DFT results

| formula | symmetry | system | method | result | experimental value |
|---|---|---|---|---|---|
| Ti2SnO6 | P42/mnm | - | DFT-r2SCAN | density 5.22 g/cc; E_hull (compound itself excluded from the hull) 39 meV per atom; cohesive energy of the solid 6.10 eV per atom | - |
| Y16Si11Te | P-4 | - | DFT-r2SCAN | ΔH_f -0.86 eV per atom | - |
| LaThRu2 | Pmmn | - | DFT-r2SCAN | net spin moment 0.00 μ_B/atom | - |
| VBO4 | P2_1/c, monoclinic | - | DFT-r2SCAN | shear modulus of elasticity 18 GPa; modulus of elasticity in tension 28 GPa | - |
| Gd2O3 | R-3m | - | DFT-r2SCAN | ΔH_f -3.63 eV per atom | Gd2O3 (Ia-3): formation enthalpy -1819.6 kJ/mol (298.15 K) |
| BiNiFeSbS2 | P2_1, monoclinic | - | r2SCAN+rVV10 | highest magnetic moment on any atom 2.36 μB; magnetisation μ_0M 0.00 T; absolute spin polarisation at the Fermi level 0.00 %; energy of the lowest non-ferromagnetic order relative to the ferromagnetic state -28 meV per magnetic atom | - |
| Ti3Cd2B4 | Immm, orthorhombic | - | DFT-r2SCAN | calculated band gap 0.00 eV | - |
| LiSrAs | P-6m2, hexagonal | - | DFT-r2SCAN | shear modulus of elasticity 30 GPa; modulus of elasticity in tension 71 GPa | - |
| WMn3Si4 | R3, rhombohedral | - | DFT-r2SCAN | mean atomic volume 12.9 Å³/atom | - |
| CaZr20Nb6N27 | C2/m, monoclinic | - | DFT-r2SCAN | mean atomic volume 11.8 Å³/atom | - |
| LiPa3O8 | Pm-3m, cubic | - | DFT-r2SCAN | E_hull (compound itself excluded from the hull) -30 meV per atom | - |
| Ag2Al4AsPS4 | Pmc2_1, orthorhombic | carriers: holes | HSE06 with spin-orbit coupling where it matters, averaged at 300 K, over all directions | HSE06 mean hole effective mass m_h* 0.60 m_0 | - |